{"compound": "W₂N", "space_group": "I4₁/amd, no. 141", "system": "freestanding [110]-oriented nanowire, 0.55 nm in diameter,, 12 atoms per unit cell, composition W₈N₄", "method": "r²SCAN", "proportion of bulk bonds up to 2.53 Å long missing from the unrelaxed as-cut structure [%]": 38, "proportion of under-coordinated atoms in the unrelaxed, as-cut geometry [%]": 83}